DFT results

## ruthenium substituted for titanium at the (113) twin boundary in C54-structured TiSi₂, preferred site, 1 solute/0.72 nm², shortest axis a and longest c
r2SCAN results
distance from the Ru solute to the nearest Si atom: 2.39 Å
distance from the Ru solute to the nearest Ti atom: 3.10 Å
atoms-in-molecules (AIM) charge of the Ru solute atom: -1.01 e
V_Vor(Ru solute): 13.7 Å3

## Ru substituting for Ni at the Σ5 (310)[001] symmetric tilt grain boundary in fluorite NiSi2, most stable site, one solute atom per 0.92 nm²
r2SCAN results
distance from the Ru solute to the nearest Si atom: 2.33 Å
distance from the Ru solute to the nearest Ni atom: 2.95 Å
atoms-in-molecules (AIM) charge of the Ru solute atom: -1.07 e
V_Vor(Ru solute): 13.6 Å3

## Ru-for-Si substitutional defect at the coincidence heterointerface between C54 TiSi₂(001) and Ti-terminated TiN(111), lowest-energy configuration, one solute atom per 1.38 nm² of interface, 7:19 surface-cell coincidence, in-plane rotation of 4.2°, in-plane strains of -3.1% and -3.6% in TiN, a the shortest and c the longest lattice vector
r2SCAN results
remark: an idealized interface, with no sites tried inside the TiN; the host has moments that may be an artifact; the interface was relaxed in a higher electronic state
distance from the Ru solute to the nearest Si atom: 2.32 Å
distance from the Ru solute to the nearest Ti atom: 2.61 Å
local magnetic moment of the Ru solute from Hirshfeld analysis: 0.00 Bohr magnetons
V_Vor(Ru solute): 13.6 Å3